Calculated properties

Crystal, Theory, Remark, Log10 of the forward rate constant in s⁻¹ (200 °C), Log10 of the forward rate constant in s⁻¹ (300 °C), Log10 of the forward rate constant in s⁻¹ (400 °C), "Log10 of the backward rate constant in s⁻¹ (300 °C, per site at unit coverages)", Log10 of the reaction probability per collision from the gas (300 °C)
reaction Ru(C2H5)Cp(CO)2* → RuCp(CO)2* + C2H5* on Ru(10-15), harmonic transition-state theory on r2SCAN+rVV10//rev-vdW-DF2, the same calculation in rev-vdW-DF2 missed its lab check on barriers, 1.6, 3.7, 5.2, -15.1, 0.0